hydroxylated (001) face of monoclinic-phase HfO2 bearing 7.6 bridging OH groups per square nanometer, F atom (bonded to N; one of 3 alike) of intact adsorbed NF3, areal coverage of 0.95 per square nanometer; r2SCAN on r2SCAN+rVV10 geometries (remark: at best metastable, as a reacted form is lower); Bader charge of F (ground state): -0.28 e; range of the initial-state F 1s shifts over the like atoms (highest less lowest): 0.08 eV
PH3 on chlorinated α-Al2O3(0001) whose surface carries 5.1 terminal Cl and 5.1 bridging OH groups per square nanometre, adsorbed without dissociation, 0.73/nm²; r2SCAN+rVV10; net Bader charge on the adsorbate: 0.08 e; vacuum level shift on adsorption: -0.44 eV
4H-carborundum (P6_3mc, #186), (C_i + Mg_Si) complex, 4H polytype, charge +1, Cs symmetry, atom: the defect's Mg, with 5 C and 3 Si as neighbours; r2SCAN; single-atom (Einstein) wavenumber (stiffest axis, with all other atoms held): 706 cm-1; single-atom (Einstein) wavenumber (middle axis, with all other atoms held): 426 cm-1; single-atom (Einstein) wavenumber (softest axis, with all other atoms held): 288 cm-1
tetragonal BaTiO3 (P4mm), Na on Ti's site; HSE06 (remark: the perfect host is probably unstable at 0 K); displacement of the Na atom from the lattice site (charge +1): 0.11 Å
amorphous Ga-Zn oxide (Ga:Zn = 1:2), O atom (bonded to 3 Zn; 3.20 Å from the defect) at an O vacancy holding one H (charge -1; as H on metal; the missing O was bonded to 1 Ga and 3 Zn; nearest metals Zn at 1.7 Å, Ga at 1.9 Å, Zn at 1.9 Å, Zn at 2.0 Å and Zn at 3.5 Å); r2SCAN (remark: not checked against measurements; a learned potential made the glass; it may ionize in a larger cell; metals trap two of the electrons, and in HSE06 such forms are almost never as stable as charge +1; without the cell's charged background, about 0.2 eV higher per unit of positive charge; with the core hole its sign may differ); initial-state O 1s binding-energy shift (relative to its element's mean in the defect-free film): -0.64 eV; initial-state O 1s binding-energy shift (relative to the same atom without the defect): -0.15 eV
aqueous OH⁻ cleaving the Si-Si bond of Si(OH)3-SiH2BH3⁻ (boron-doped Si, cluster model), explicit solvation by 3 further H2O, 1 mol dm⁻³ etchant, by an associative mechanism; ωB97M-V/SMD//B3LYP-D4 (remark: this method missed its lab check; continuum solvation is poor at so high a charge); Gibbs energy barrier at 25 °C (largest rise from the reactants or any minimum reached first): 80.4 kJ/mol; log10 of the Eyring rate per bond in s⁻¹ (25 °C, 1 mol/L of etchant): -1.3; log10 of the second-order Eyring rate constant per bond in L mol⁻¹ s⁻¹ (25 °C, dilute limit): -0.8
second intermediate in the aqueous cleavage of the Si-N bond of Si(NHSiH3)(OH)2-NHSiH3 (a cluster model of silicon nitride) by F⁻ with NH4⁺, 3 further explicit waters, etchant at 1 mol/L, its parts already together, associative path; at this point: adduct; B3LYP-D4/C-PCM; Si-N distance (bond to the leaving group): 2.005 Å; Si-F distance (new bond): 1.719 Å; angle between the new bond and the bond to the leaving group: 178 degrees
zinc monoxide, (H_i + N_O) complex, total magnetization (μB): 1 for q = +1, 0 for q = 0, metastable minimum for q = 0; r2SCAN (remark: one charge would lose its carrier to a band; such barriers missed their lab check, and real ones can be far lower); classical capture barrier from the configuration-coordinate curves (hole capture at charge 0): 0.10 eV
amorphous gallium-zinc oxide (1:1 Ga:Zn), O atom (bonded to 1 Ga and 2 Zn; 3.44 Å from the defect) at an O vacancy holding two H (charge +2; as one H on metal and a hydroxyl; the missing O was bonded to 2 Ga and 1 Zn; nearest metals Zn at 1.7 Å, Ga at 1.8 Å, Ga at 3.0 Å, Ga at 3.1 Å and Ga at 3.6 Å); r2SCAN (remark: not checked against measurements; a learned potential made the glass; includes a lasting rearrangement of the glass; without the cell's charged background, about 0.2 eV higher per unit of positive charge; with the core hole its sign may differ); initial-state O 1s binding-energy shift (relative to its element's mean in the defect-free film): -0.21 eV; initial-state O 1s binding-energy shift (relative to the same atom without the defect): 0.07 eV
amorphous Nb2O5, reaction Nb-O + NH3 → Nb-NH2 + H-O of one molecule with one Nb-O bond, at one 2.05 Å bond picked as typical, with the attacked Nb bonded to 7 O, and the leaving O to 2 Nb at an angle of 110° to the bond; r2SCAN+rVV10 (remark: a learned potential made the glass; other bonds change too); zero-point correction to the energy of the molecule beside the bond before it reacts (relative to the free gas and the empty glass): 0.14 eV
HfF4(100) with one added HfF4 unit, reaction Hf* + 4 F* + Si(CH3)3(OCH3)(g) → HfF3(OCH3)(g) + SiF(CH3)3(g) at the added Hf atom (originally bonded to 6 F), lateral cell area of 1.52 nm²; RPBE//r2SCAN+rVV10 (remark: r2SCAN+rVV10 missed its lab check on which materials etch); overall reaction energy per atom removed: -0.32 eV
amorphous SiO2 with a surface Si-CH3 density of 4.1 nm⁻², etch step (*O)2Si(CH3)2 + HF(g) + NH3(g) → (*O)2SiF(CH3) + CH4(g) + NH3(g) (HF replacing CH3, with NH3 as the proton's relay), at the silicon atom that originally has 1.64 and 1.65 Å Si-O bonds and 1.84 and 1.85 Å Si-C bonds, losing the 1.84 Å bond, 1.45 nm² per cell; HSE06-D3(BJ)//r2SCAN+rVV10 with a ωB97M-V cluster correction (remark: not checked against measurements; one patch of a glass that a learned potential made; one site of one small amorphous model); co-adsorption energy of both molecules before reaction (negative if bound): -1.13 eV